DFT results

AlMe3 adsorbed on α-cristobalite SiO2(101) with 2.4 OSiMe3 and 2.4 OH per nm² (undissociated, 0.61 molecules/nm²) was studied in r2SCAN+rVV10 (remark: distant slab atoms move, so it may depend on the cell's size; one of several forms of this termination), where its net Bader charge of the adsorbate equals 0.05 e and its ΔE_vac on adsorption equals 0.38 eV.
Within r2SCAN+rVV10, antipolar orthorhombic Pbca Hf0.5Zr0.5O2 with a strontium cation fraction of 6.25% and a compensating oxygen-vacancy concentration of 3.12% of O sites (stress-free, Hf15Zr15Sr2O62 SQS supercell, one configuration) (remark: not checked against measurements) is found to have a minimum pseudocubic lattice parameter of 5.015 Å, a middle pseudocubic lattice parameter of 5.115 Å and a longest pseudocubic lattice constant of 5.268 Å.
MoF6 adsorbed on a full inhibitor layer of bis(dimethylamino)dimethylsilane (bound by SiMe2(NMe2)2 + H* → SiC4H12N* + C2H7N; 1.8 per nm²), less one molecule per cell, on OH-terminated amorphous Al2O3 (7.2 OH nm⁻²) (cell footprint 1.11 nm², gas pressure set to 10 Pa) was studied in transition-state theory on r2SCAN+rVV10 (remark: not checked against measurements; one patch of a glass that a learned potential made; the slab has a lower form; with estimated vibrations), where its log10 of the equilibrium fractional coverage of the molecular (non-dissociated) precursor state at 400 °C, ignoring its reactions equals -4.8.
trisilylamine adsorbed on fluorinated monoclinic HfO2(-111), with 18.3 F per nm² (undissociated, 0.76 molecules/nm²) was studied in r2SCAN+rVV10 (remark: the surface is metastable, as it has a lower form; a bond of the surface opens), where its shortest bond length between an H atom of the adsorbate and an Hf atom of the surface equals 2.14 Å, its largest Si-H bond length change, adsorbed minus free molecule equals 0.040 Å and its largest Si-N bond length change, adsorbed minus free molecule equals -0.032 Å.
Within HSE06 on r2SCAN+rVV10 geometries, wurtzite ZnO with Mg on 66.7% of the cation sites ((0001) film at +2% biaxial strain, one quasi-random Mg32Zn16O48 cell) (remark: this method missed its lab check) is found to have a calculated E_gap (counting any defect levels) of 4.02 eV.
Within PBEsol on rescaled r2SCAN geometries, a free-standing 1.86 nm thick (100) film of NiAl [Pm-3m] (13 atomic layers, both faces Al-terminated) (remark: this method missed its lab check on elements' work functions) is found to have a work function Φ of 3.98 eV.
an adatom of Ru on free-standing monolayer 2H-WSe2 was studied in HSE06 (remark: the same atoms are lower as another defect; not checked against measurements), where its binding energy of the free neutral atom to the sheet (positive if bound) equals 1.38 eV.
MoOI2 adsorbed on Si-terminated Mo5Si3(110) was studied in r2SCAN+rVV10//rev-vdW-DF2 (remark: the same calculation in rev-vdW-DF2 missed its lab check), where its ΔE_ads (negative for stable adsorption) equals -4.96 eV and its formation energy (reference phases: Mo(s), HI(g), H2O(g), H2(g)) equals -4.16 eV.
Si–O bond cleavage in Si(OSiH3)F2-OSiH3 (SiO2 cluster model) by HO2⁻ in aqueous solution with the anion's O–O bond left intact (3 added explicit waters, c(etchant) = 1 mol/L, along the associative path) was studied in ωB97M-V/C-PCM//B3LYP-D4 (remark: this method missed its lab check), where its ΔG(TS4) vs. separated reactants (Si–O cleavage, 25 °C) equals 1.0 kJ/mol and its Gibbs free energy of the product complex relative to the separated reactants at 25 °C equals -28.0 kJ/mol.
Within harmonic transition-state theory on rev-vdW-DF2, scission of surface-bound Mo(C2H5)Cl4 into surface-bound MoCl4 and C2H5 on Mo(110) (remark: this method missed its lab check on barriers; only an estimate, as no saddle converged; a reactant or product has no intact minimum) is found to have a log10 kb (s⁻¹ per site, unit coverages) at 300 °C of -4.1.
Within HSE06, hydrogen at an interstitial site near the junction of monoclinic-phase HfO2(001) and amorphous SiO2 (0.9 Å from interface 1 in a-SiO2, bonded to 1 O for q = +1 and to 1 Si for q = -1) (remark: one site in one model; a metastable level; the H stays a proton, with its electrons on the stack's own atoms; this method missed its lab check; includes rebonding) is found to have an ε_opt(0→-1) above the m-HfO2 VBM of 5.90 eV, an E_relax after vertical transition (0 → -1) of 3.13 eV, an ε_opt(-1→0) above the m-HfO2 VBM of 0.36 eV, an E_relax after vertical transition (-1 → 0) of 2.41 eV and a ΔQ (0/-1) of 3.9 amu^½ Å.
Within rev-vdW-DF2, a 3-layer MoSe2 slab with the stacking sequence AbA-CaC-AbA (stacking listed bottom to top, anions in uppercase) (remark: not checked against measurements) is found to have a perpendicular separation of neighbouring atomic planes across the gap between layers 1 and 2 from the bottom of 3.158 Å and a perpendicular separation of neighbouring atomic planes across the gap between layers 2 and 3 from the bottom of 3.158 Å.
YNi4P2 [#136] (relaxed using the r2SCAN functional) was studied in PBEsol, where its ballistic-limit conductance per cross-sectional area, current crossing the (001) plane equals 0.538 ×10¹⁵ S/m², its ballistic-limit conductance per cross-sectional area, current crossing the (100) plane equals 0.396 ×10¹⁵ S/m², its ballistic-limit conductance per cross-sectional area, current crossing the (110) plane equals 0.411 ×10¹⁵ S/m², its ballistic-limit conductance per cross-sectional area, current crossing the (101) plane equals 0.517 ×10¹⁵ S/m² and its ballistic-limit conductance per cross-sectional area, current crossing the (111) plane equals 0.501 ×10¹⁵ S/m².
Within LDA, Y-substituted wurtzite AlN (25% cation-site substitution) (zero pressure, one Al36Y12N48 SQS, single-domain state) (remark: not checked against measurements) is found to have an e33 piezoelectric coefficient of 2.13 C/m², an e31 piezoelectric coefficient of -0.83 C/m², an e15 piezoelectric coefficient of -0.45 C/m² and a clamped-film piezoelectric coefficient e31,f of -1.88 C/m².
CrB-type YGe [#63] (crystal structure from r2SCAN, cell edges c, a, b in order of increasing length) was studied in r2SCAN+SOC + Boltzmann transport with a constant mean free path (remark: not checked against measurements), where its orbital contribution to the transverse MR ratio (3-axis avg., B·λ = 100 T·nm) equals 0.84 %, its orbital contribution to the transverse MR ratio (3-axis avg., B·λ = 1000 T·nm) equals 30 %, its longitudinal orbital MR ratio [ρ(B) − ρ(0)]/ρ(0) at Bℓ = 100 T nm, three-axis mean equals 0.42 % and its longitudinal orbital MR ratio [ρ(B) − ρ(0)]/ρ(0) at Bℓ = 1000 T nm, three-axis mean equals 16 %.
Within r2SCAN, an interstitial O2 molecule in a-InGaO with In:Ga = 1:2 (charge -1, as a superoxide ion, with O bonded to no metal, and O bonded to Ga at 2.02 Å) (remark: a learned potential made the glass) is found to have an O–O bond distance of 1.322 Å, a highest harmonic LVM wavenumber of the defect in a rigid host of 1172 cm^-1 and an average Bader charge of those O atoms of -0.41 e.
H/Cu(100) (fcc) with one H adatom per cell (surface cell area 102 Å²) was studied in LAK + Boltzmann transport (remark: the same calculation in r2SCAN missed its lab check), where its surface diffuseness 1 − p (0 = fully specular) equals 0.196, its Δρ·d per surface, thick-film limit equals 2.24 μΩ cm nm, its defect cross-section for diffuse scattering equals 19.4 Å² and its Δ(ρt) relative to the clean surface, per defect per nm² equals 2.21 μΩ cm nm.
Within r2SCAN, tetragonal (P42/nmc) ZrO2 with S on 6.25% of the anion sites (unstrained Zr32O60S4 supercell) (remark: not checked against measurements; the tetragonal cell is distorted, and is tetragonal only on average) is found to have a tr(ε∞)/3 of 5.34.
Within ωB97M-V//ωB97X-D3(BJ), the gas-phase dissociative ionization e⁻ + InH3(OMe2) → InH2(OMe2) + H⁺ + 2 e⁻ (remark: not checked against measurements) is found to have a thermochemical threshold at 0 K of 16.61 eV.
Within r2SCAN+rVV10, the reaction [C5H7O2]* + Hf(NMe2)4 → NMe2* + [C5H7O2]Hf(NMe2)3* (Hf(NMe2)4 = tetrakis(dimethylamido)hafnium) at a full inhibitor layer of acetylacetone (enol) (bound by Hacac + OH* → C5H7O2* + H2O; 3.1 per nm²), less one molecule per cell, on OH-terminated amorphous Ta2O5 (4.7 OH nm⁻²) (1.27 nm² periodic slab model) (remark: not checked against measurements; from a constrained structure, not a true saddle; one patch of a glass that a learned potential made; the slab has a lower form) is found to have a ΔE‡ relative to the separated reactants of -0.98 eV.
Interstitial Cu at the prismatic stacking fault on (11-20) in ZnO [#186] (R = 1/2[1-101], q = +1) was studied in PBEsol on r2SCAN geometries (remark: not checked against measurements), where its ΔE_seg, most favourable site in the fault, negative values favouring segregation equals -1.439 eV.
Within ωB97M-V/SMD//B3LYP-D4, the second transition state in the aqueous cleavage of the Si-O bond of Si(OSiH3)2(CH3)-OSiH3 (a cluster model of a low-k organosilicate) by H3PO4 (3 further explicit waters, etchant at 1 mol/L, associative path; at this point: Si-O breaks and H transfer) is found to have a Si–O(leaving group) Wiberg bond index of 0.45, an IAO charge on the central Si atom of 1.76 e and an IAO charge on the leaving O of -0.94 e.
Within LAK on r2SCAN geometries, an H atom (of a hydroxyl; nearest O at 0.971 and 2.03 Å; its O has In at 2.19 Å (which has 6 O), In at 2.21 Å (5 O), In at 2.30 Å (5 O)) at an O vacancy holding two H (charge +2; as one H on metal and a hydroxyl; the missing O was bonded to 2 Ga and 1 Zn; nearest metals Ga at 2.0 Å, Zn at 2.1 Å, Ga at 2.5 Å, Ga at 3.1 Å and In at 3.4 Å) in amorphous InGaZnO4 (remark: such values missed their lab check, which had only other elements; a learned potential made the glass) is found to have a C_Q (e²qQ/h) of ²H of 0.281 MHz and an EFG asymmetry parameter η of 0.04.
An Al atom (in C3H10AlN; bonded to H and N, and to Ni and Si of the surface) of reacted AlH3(NMe3) (split into C3H11AlN (on Ni and Si) and H (on Si)) on bare Pnma-NiSi(010) (shortest cell edge along b) (surface coverage 0.89 nm⁻²) was studied in RPBE ΔSCF on r2SCAN+rVV10 geometries (remark: its lab check passed, but had no case like this; the thin slab distorts; the surface is metastable, as it has a lower form; its calibration, in a metal, may not carry over; other products may be lower), where its Fermi-referenced Al 2p3/2 XPS binding energy calibrated to a single measured peak equals 73.58 eV.